Formula & Space group & System & Functional & Remark & Result \\
\hline
clean Ta-terminated θ-TaN(0001) & - & ordered monolayer of the amine C6H7N (R-NH2 → RNH2*, R = phenyl), coverage 4.48 molecules nm⁻², 2 per surface cell & rev-vdW-DF2 & a ring has leant over, and binds through its carbons & average number of bonds to the surface 7 per molecule; average C(molecule)–Ta(surface) bond distance 2.41 Å; average N(molecule)–Ta(surface) bond distance 2.47 Å \\
bixbyite diindium trioxide & - & F–Zn defect pair (F$_{i}$–Zn$_{In}$), charge -1, spin 1/2, on the In site with 6 O at a mean 2.18 Å, about C1 symmetry, nucleus: In with 1 F at 2.15 Å and 6 O at 2.15 to 2.28 Å, 2.2 Å from the atom with the most spin & PBEsol on HSE06 geometries & the isotropic part lacks core polarization & indium-115 isotropic HFC constant -76.0 MHz; axial hyperfine parameter b for indium-115 (with A∥ = a + 2b) 0.74 MHz \\
a-Si$_{2}$N$_{2}$O with coverages of 1.7 nm⁻² for NH$_{2}$, 3.4 nm⁻² for OH and 3.4 nm⁻² for NH & - & etch step (*NH)(*O)SiF2 + HF(g) + H2O(g) → (*O)SiF3···*NH2 + H2O(g) (HF adding across the Si-N back bond, with H2O as the proton's relay; once the site has reacted with 1 HF), Si center with initial d(Si–F) = 1.58, 1.60 Å, d(Si–O) = 1.62 Å and d(Si–N) = 1.68 Å, cell area 1.18 nm² & rev-vdW-DF2//r²SCAN+rVV10 & r2SCAN+rVV10 missed its lab check on barriers; a higher saddle may lie on the way; a lower path may exist; its edge-sharing tetrahedra may be unusually reactive; one patch of a glass that a learned potential made; one site of one small amorphous model; the surface is metastable, as it has a lower form & activation energy from the adsorbed state 1.66 eV \\
hydroxylated α-Al2O3(0001), with 15.3 bridging OH per nm² & - & band of the O-H stretch of OH bonded to two Al (the lower in wavenumber of 2 such; one mode per cell) at the reacting site before the step O-H* + SiPh(OMe)3 → O-SiPh(OMe)2* + MeOH, 1.4 nm² cell & PBEsol & such values missed their lab check in r2SCAN+rVV10 & wave number (harmonic) 3674 cm^-1 \\
zinc-blende GaAs & F-43m & interstitial Ta, charge +2, spin 3/2, about Td symmetry, nucleus: Ta with 4 Ga at 2.67 to 2.68 Å and 6 As at 2.84 Å, part of the defect and with the most spin & HSE06 & transition-metal guests' couplings missed their lab check; much of the isotropic part may be the PAW potential's error; the PAW potential made test molecules' isotropic parts too large; the orbital term is left out, and may be large; the isotropic part lacks core polarization; in a test radical the isotropic part was over 25% off the all-electron value & principal ¹⁸¹Ta HFCC (lowest in magnitude) -164 MHz; ¹⁸¹Ta hyperfine matrix eigenvalue with the middle absolute value -164 MHz; largest-magnitude principal value of A(¹⁸¹Ta) -164 MHz \\
monolayer CuSbP$_{2}$S$_{6}$ with a CuInP$_{2}$S$_{6}$-type structure & - & antipolar, alternating rows of cells oppositely polarized, at the polar structure's cell & r2SCAN & not checked against measurements & relative energy with respect to the polar structure -0.6 meV per 10-atom cell \\
diamond (carbon) & - & Ti on a lattice site (TiC), charge +1, spin 1/2, about C1 symmetry, nucleus: Ti with 12 C at 1.81 to 2.61 Å, part of the defect and with the most spin & PBEsol on HSE06 geometries & not checked against measurements & e²qQ/h of ⁴⁷Ti 31.7 MHz \\
rutile GeO2 & P42/mnm & Al on Ge's site next to N on O's site, charge +1, spin 1/2, about C1 symmetry, nucleus: O with 3 Ge at 1.88 to 1.92 Å, 2.98 Å from the atom with the most spin & r²SCAN on HSE06 geometries & this charge is never the stable one; in a test radical the isotropic part was over 25% off the all-electron value & Fermi contact hyperfine coupling a$_{iso}$ of ¹⁷O -2.56 MHz; uniaxial hyperfine constant b of the oxygen-17 nucleus (A∥ = a + 2b) -1.91 MHz \\